Calculated properties

compound & symmetry & functional & remark & hole mass (harmonic mean over directions) [m_e] \\
\hline
CdBe5S5Se & P3m1, #156 & r²SCAN-L & - & 0.725 \\
Cd4PbSTe4 & R3m, #160 & DFT (r2SCAN) & - & 0.387 \\
CsAsN2 & Fd-3m, #227 & N12-SX & doubtful & 1.023 \\
YCuMo2O8 & P-1, #2 & SOGGA & - & 1.996 \\